Compound  Symmetry  System  Theory  Remark  Result
intermetallic SrCa3Ru2Ga2  Cm  [010], [100] shear strain component = +1.12%  DFT-PBEsol  -  density of electronic states g(E) within roughly 0.4 eV on either side of the Fermi level 0.677 states/eV per atom; ΔE vs. the undeformed cell 0.214 meV atom⁻¹; stress in shear 0.203 GPa
intermetallic Nb2CrFe3  P63/mmc  -  rMGGAC  doubtful  density of electronic states g(E) within roughly 0.4 eV on either side of the Fermi level 0.885 states/eV per atom; spin polarization near the Fermi level 0.35 %; maximum local spin moment 2.379 μB
triplatinum tetroxide  Pm-3n  -  LAK  -  density of electronic states g(E) within roughly 0.4 eV on either side of the Fermi level 0.613 states/eV per atom
Cu3ZnAl2  Imma  -  TM  -  density of electronic states g(E) within roughly 0.4 eV on either side of the Fermi level 0.188 states/eV per atom
silver manganese titanium selenide (AgMnTiSe4)  Imma  -  DFT-r2SCAN  -  density of electronic states g(E) within roughly 0.4 eV on either side of the Fermi level 0.309 states/eV per atom; maximum local spin moment 3.996 μB
intermetallic RhIn3  P42/mnm  P = 4 GPa  DFT-PBEsol  -  density of electronic states g(E) within roughly 0.4 eV on either side of the Fermi level 0.275 states/eV per atom
hafnium molybdenum phosphide (HfMo6P4)  P-6m2  P = 3 GPa  HSEsol  -  density of electronic states g(E) within roughly 0.4 eV on either side of the Fermi level 0.459 states/eV per atom
As9S2Se4  P-1  -  DFT-r2SCAN  -  density of electronic states g(E) within roughly 0.4 eV on either side of the Fermi level 0.304 states/eV per atom
Al2CoCuRu2Ti2  P-4m2  P-4m2 site ordering, fraction of unlike pairs = 67%  SOGGA  -  density of electronic states g(E) within roughly 0.4 eV on either side of the Fermi level 0.404 states/eV per atom; energy relative to the P-4m2 ordering with 100% unlike pairs -25.83 meV atom⁻¹
Co6TiSi4  P-6m2  at 4 GPa  WC  -  density of electronic states g(E) within roughly 0.4 eV on either side of the Fermi level 0.728 states/eV per atom
ordered W0.0625Mo0.9375  Pm-3m  -  vdW-DF3-opt2  -  density of electronic states g(E) within roughly 0.4 eV on either side of the Fermi level 0.654 states/eV per atom
intermetallic Li3MgCr2Pd18  I4mm  -  DFT-r2SCAN  not the ground state  density of electronic states g(E) within roughly 0.4 eV on either side of the Fermi level 0.947 states/eV per atom; spin polarization near the Fermi level 23.38 %; maximum local spin moment 3.447 μB